Computed values

compound; space group; system; method; remark; result
ordered GeSe0.25Te0.75; Cmmm, no. 65; -; DFT-r2SCAN; doubtful: the gap is so narrow that the bands may be crossed or inverted; computed E_g (direct) 0.080 eV
ScIr2Ga2; I4/mmm, no. 139; at the lattice parameters of LaIr2Ga2; PBEsol+U+SOC; -; D(E) averaged from about 0.2 eV below to about 0.2 eV above E_F 0.581 states/eV per atom
HfSn2GeO8; Cmm2; -; DFT-PBEsol; without LO-TO splitting; highest optical phonon frequency at Γ 775 cm-1
CsK2BiF6; R3, no. 146; -; DFT-PBEsol; -; formation enthalpy -2.65 eV per atom
MgGa2Te4; I-4, no. 82; -; PET-OMat-S (machine-learned potential); without LO-TO splitting; highest optical phonon frequency at Γ 245 cm-1
Hf2SiGeO8; I-4m2, no. 119; -; DFT-HSE06; -; "lattice constant a 6.640 angstrom; c lattice constant 6.100 angstrom; crystallographic density D_x 7.232 g/cm3; average distance from each atom to its closest neighbor 1.754 angstrom"
NaAuF2; P63/mmc, no. 194; -; DFT-r2SCAN; doubtful: two programs disagree under PBEsol; "reflectance R at λ = 589 nm 17.50 %; imaginary part of the refractive index at 589 nm 0.139"
InRhTe2; R-3m; -; MACE-MPA-0 (machine-learned potential); -; "elastic tensor component C11 41.62 GPa; elastic tensor component C12 25.70 GPa; elastic tensor component C13 23.08 GPa; elastic tensor component C33 65.30 GPa; elastic tensor component C44 -0.49 GPa"
RbKMgH4; I4mm; at 10 GPa; PBEsol+D4; -; static dielectric constant 6.3
CaB2ZrO6; R-3c; -; SCAN+rVV10; -; directionally averaged hole effective mass (harmonic mean) 2.256 m0
Ga2AsBi; I-42d, no. 122; -; PET-OMAD-S (machine-learned potential); -; "Hill-averaged shear modulus G_H 27.14 GPa; Young's modulus (Voigt–Reuss–Hill average) 68.84 GPa; elastic tensor component C11 74.52 GPa; elastic tensor component C12 37.20 GPa; elastic tensor component C13 37.66 GPa; elastic tensor component C33 71.66 GPa"
Ti2Ag; I4/mmm, no. 139; ε = -1.5% along [001], all other strain components zero; EAM (force field); -; lowest optical phonon frequency at Γ (imaginary shown as negative) 119.2 cm-1
Ta2CSi; Pmc21, no. 26; -; PET-MAD-S 1.6 (machine-learned potential); -; formation enthalpy -0.23 eV per atom
BaMg4Ge2Si; P4/mmm, no. 123; -; DFT-PBEsol; without LO-TO splitting; highest optical phonon frequency at Γ 287 cm-1
DyTi2Co2; I4/mmm, no. 139; ε = +1.5% along [100], all other strain components zero; DFT-PBEsol; doubtful; "D(E) averaged from about 0.2 eV below to about 0.2 eV above E_F 2.417 states/eV per atom; ΔE vs. the undeformed cell 2.280 meV/atom"
Sc2TeS2; Cc, no. 9; -; DFT-HSE06; -; volume 23.6 A^3/atom
RbMgSbCl6; P312, no. 149; -; r2SCAN+rVV10; doubtful; electron band mass 1.37 m0
SrCuGe2; R-3m; -; DFT-PBEsol; -; "elastic tensor component C13 38.54 GPa; elastic tensor component C33 85.36 GPa; elastic tensor component C44 41.76 GPa; direction-averaged Drude plasma frequency 4.763 eV; ab-plane unscreened plasma frequency 5.062 eV; ħω_p,c 4.099 eV"
Ti2InC; P63/mmc; +2.4% biaxial strain in the (10-10) plane; rev-vdW-DF2; -; D(E) averaged from about 0.2 eV below to about 0.2 eV above E_F 0.337 states/eV per atom
ZrOSe; P4/nmm, no. 129; -; DFT-r2SCAN; -; volume 15.0 A^3/atom
VNbCSn; P-6m2, no. 187; -; DFT-PBEsol; -; "elastic tensor component C33 277.9 GPa; elastic tensor component C44 104.1 GPa; Poisson's ratio (Hill) 0.277; longitudinal wave velocity of the polycrystalline aggregate 6.077 km/s; aggregate shear-wave velocity V_S 3.374 km/s; θ_D^el 460.7 K"
MgY3GaSi; I4/mmm, no. 139; -; r2SCAN+D3(BJ)-ATM; -; "D(E) averaged from about 0.4 eV below to about 0.4 eV above E_F 0.622 states/eV per atom; energy relative to the composition-weighted average of MgY3Ga2 and MgY3Si2 in their P4/mmm forms 8.297 meV/atom"
Cs2Ba2AsSb; P4mm; -; r2SCAN+D4; -; "lowest optical phonon frequency at Γ (imaginary shown as negative) 20.30 cm-1; orientationally averaged electronic relative permittivity ε_r,∞ 5.904; polarization-averaged long-wavelength refractive index 2.430"
L12 TiRh3; -; -3% axial strain in the [001] direction; DFT-HSE06; -; lowest optical phonon frequency at Γ (imaginary shown as negative) 165.5 cm-1